Simulation summary

BaHgGeSe<sub>4</sub> (Ama2), +1.8% shear strain between [001] and [010] by PBE → hole mass (harmonic mean over directions) 0.807 m_e, energy relative to the unstrained cell 0.558 meV/atom, shear stress 0.321 GPa
SnSi<sub>2</sub>O<sub>6</sub> (C222), on the lattice of GeSi2O6 by optB88-vdW (remark: doubtful) → hole mass (harmonic mean over directions) 2.037 m_e
platinum diphosphide (Pa-3), on the lattice of PtAs2 by PBE (remark: doubtful: the gap is so narrow that the bands may be inverted) → hole mass (harmonic mean over directions) 0.211 m_e
Sc<sub>4</sub>YInN<sub>6</sub> (Pm) by PBEsol → hole mass (harmonic mean over directions) 0.407 m_e, shear modulus (Hill average) 135.5 GPa, Young's modulus (Hill average) 330.3 GPa, Poisson's ratio (Hill average) 0.219, longitudinal speed of sound in a polycrystal 8.329 km/s
trilithium antimonide (Fm-3m) by GLLB-SC → hole mass (harmonic mean over directions) 0.317 m_e
yttrium orthoniobate (Cmmm), at 1.5 GPa by PBE → hole mass (harmonic mean over directions) 2.390 m_e
LiBiSeTe (Pmn2<sub>1</sub>), +3% uniaxial strain along [001] by GLLB-SC (remark: doubtful) → hole mass (harmonic mean over directions) 0.791 m_e
rock salt lithium chloride by PBE+D4 (remark: doubtful) → hole mass (harmonic mean over directions) 1.159 m_e
SbNbF<sub>8</sub> (Cmmm) by optB88-vdW → hole mass (harmonic mean over directions) 1.981 m_e
LiGeTaO<sub>5</sub> (C2/c) by PBEsol (remark: doubtful) → hole mass (harmonic mean over directions) 3.640 m_e
BaSr<sub>2</sub>Sn<sub>3</sub>O<sub>9</sub> (P4/mmm), -1.5% biaxial strain in the (001) plane by PBE → hole mass (harmonic mean over directions) 1.465 m_e
ordered W<sub>0.5</sub>Mo<sub>0.5</sub>Se<sub>2</sub> (P-6m2), -1% biaxial strain in the (0001) plane by rev-vdW-DF2 → hole mass (harmonic mean over directions) 1.029 m_e, energy relative to the unstrained cell 2.973 meV/atom, mean in-plane stress, positive in tension -2.262 GPa
Sn<sub>2</sub>ZrTiO<sub>6</sub> (Pmm2), on the lattice of Pb2ZrTiO6 by PBEsol (remark: doubtful) → hole mass (harmonic mean over directions) 0.488 m_e
CdMnSeTe (Cm) by PBEsol (remark: doubtful: the gap is so narrow that the bands may be inverted) → hole mass (harmonic mean over directions) 0.114 m_e
α-quartz SiO2 (P3121), +2.4% biaxial strain in the (0001) plane by r2SCAN (remark: doubtful) → hole mass (harmonic mean over directions) 3.481 m_e
elpasolite Cs2LiYCl6 (Fm-3m), +2% uniaxial strain along [110] by r2SCAN (remark: doubtful) → hole mass (harmonic mean over directions) 1.631 m_e
ordered SnS<sub>1.25</sub>Se<sub>0.75</sub> (R3m), +1.6% biaxial strain in the (0001) plane by PBE (remark: doubtful) → hole mass (harmonic mean over directions) 0.741 m_e
Al<sub>5</sub>PAs<sub>2</sub>Sb<sub>2</sub> (Cm) by PBE (remark: doubtful) → hole mass (harmonic mean over directions) 0.337 m_e
MgCdSnGeO<sub>6</sub> (R3), +2% uniaxial strain along [1-100], other dimensions held by r2SCAN → hole mass (harmonic mean over directions) 1.979 m_e
α-trisilicon tetranitride, +2.4% uniaxial strain along [0001], other dimensions held by GFN1-xTB (tight binding) → hole mass (harmonic mean over directions) 3.362 m_e, energy relative to the unstrained cell 6.929 meV/atom, uniaxial stress, positive in tension 7.918 GPa
PIN (Amm2), -2% biaxial strain in the (100) plane by PBE (remark: doubtful) → hole mass (harmonic mean over directions) 1.284 m_e
BaPb2S3 (P-3m1) by GLLB-SC (remark: doubtful) → hole mass (harmonic mean over directions) 0.336 m_e
SnSi7C8 (Cm) by GFN1-xTB (tight binding) (remark: doubtful) → hole mass (harmonic mean over directions) 0.877 m_e
SnSi<sub>6</sub>C<sub>7</sub> (R3m) by PBE → hole mass (harmonic mean over directions) 0.619 m_e
Mo2SSe2Te (P3m1), +1.5% biaxial strain in the (0001) plane by WC → hole mass (harmonic mean over directions) 0.830 m_e
HfZr<sub>2</sub>SiO<sub>8</sub> (Pmm2) by PBEsol → hole mass (harmonic mean over directions) 1.341 m_e
ScAl<sub>5</sub>N<sub>6</sub> (R3), +3% biaxial strain in the (11-20) plane, other dimensions held by LDA (remark: doubtful) → hole mass (harmonic mean over directions) 2.181 m_e
W4Se7S (Cm), -1% biaxial strain in the (001) plane by GFN1-xTB (tight binding) → hole mass (harmonic mean over directions) 0.776 m_e, energy relative to the unstrained cell 1.627 meV/atom, mean in-plane stress, positive in tension -1.460 GPa
Ca<sub>4</sub>AsI<sub>5</sub> (I4/mmm) by PBE+D3(BJ) → hole mass (harmonic mean over directions) 0.705 m_e
trigonal GST225 by r2SCAN (remark: doubtful: the gap is so narrow that the bands may be inverted) → hole mass (harmonic mean over directions) 0.029 m_e
thallium monoiodide, two-dimensional (2D) nanosheet, +1% biaxial strain in its plane by LDA → hole mass (harmonic mean over directions) 0.265 m_e, energy relative to the unstrained cell 1.319 meV/atom, mean in-plane stress, positive in tension 0.365 N/m
Mn2HfTiO6 (R3) by PBEsol (remark: doubtful) → hole mass (harmonic mean over directions) 3.863 m_e